We ran r²SCAN on a neutral N interstitial in Ba3CaIr2O9 (space group P-3m1) (30-atom cell) and found that its average DOS within approximately ±0.4 eV of the Fermi level is 0.244 states/eV per atom, its spin polarisation in the vicinity of the Fermi level is -56.35 %, its total spin moment per cell is 7 μB and its highest spin magnetic moment among all atomic sites is 1.056 μB.

We ran r2SCAN+SOC on neutral antisite Hf on the Zr sublattice (Hf<sub>Zr</sub>) in rhombohedral Hf<sub>4</sub>ZrC<sub>4</sub>N (space group R3m) (40-atom cell) and found that its average DOS within approximately ±0.4 eV of the Fermi level is 0.138 states/eV per atom.

When a neutral vacant Sr site (Va<sub>Sr</sub>) in rhombohedral Sr-Ir-Rh-Ga compound SrIrRh<sub>2</sub>Ga<sub>4</sub> (space group R-3m) (32-atom cell) is calculated with HSE, the average DOS within approximately ±0.4 eV of the Fermi level is 0.235 states/eV per atom.

We ran r2SCAN+SOC on tetragonal La-Sc-Sn compound La<sub>3</sub>ScSn<sub>12</sub> (space group P4/mmm) and found that its average DOS within approximately ±0.4 eV of the Fermi level is 0.528 states/eV per atom.

When a neutral vacant O site (Va<sub>O</sub>) in tetragonal ZnMnAsO (space group P4mm) (32-atom cell) is calculated with r²SCAN (remark: doubtful), the average DOS within approximately ±0.4 eV of the Fermi level is 0.296 states/eV per atom.

We ran mBEEF on Ta-site Hf (Hf<sub>Ta</sub>) (next to 8 Ta) in orthorhombic Ta-Mo compound Ta<sub>7</sub>Mo (space group Cmmm) (14.3% Hf) and found that its average DOS within approximately ±0.4 eV of the Fermi level is 1.206 states/eV per atom.

We ran HSE on Cu3Au-type TiPt<sub>3</sub> and found that its average DOS within approximately ±0.4 eV of the Fermi level is 0.359 states/eV per atom.

We ran rVV10 on Ta-site Na (Na<sub>Ta</sub>) (site 2 of 2) in 4Hb-TaS<sub>2</sub> (space group P6<sub>3</sub>/mmc) (1 in 12) and found that its average DOS within approximately ±0.4 eV of the Fermi level is 0.508 states/eV per atom.

When a neutral vacant Pd site (Va<sub>Pd</sub>) (site 2 of 5) in tetragonal Y-Ta-Pd compound Y<sub>3</sub>TaPd<sub>12</sub> (space group P4/mmm) (32-atom cell) is calculated with r²SCAN, the average DOS within approximately ±0.4 eV of the Fermi level is 0.251 states/eV per atom.

We ran r²SCAN on Ga-site Al (Al<sub>Ga</sub>) in tetragonal La-Y-Ga compound LaY<sub>3</sub>Ga<sub>4</sub> (space group P4/mmm) (1 in 16) and found that its average DOS within approximately ±0.4 eV of the Fermi level is 0.457 states/eV per atom.

We ran GGA-PBEsol on a neutral vacant Ti site (Va<sub>Ti</sub>) (site 1 of 2) in tetragonal Ti-V-Mn compound Ti<sub>3</sub>VMn<sub>4</sub> (space group P4/mmm) (32-atom cell) and found that its average DOS within approximately ±0.4 eV of the Fermi level is 0.986 states/eV per atom, its spin polarisation in the vicinity of the Fermi level is -17.01 %, its total spin moment per cell is 7.054 μB and its highest spin magnetic moment among all atomic sites is 1.233 μB.

We ran HISS on tetragonal Pt-In compound PtIn<sub>5</sub> (space group I4/mcm) and found that its average DOS within approximately ±0.4 eV of the Fermi level is 0.203 states/eV per atom.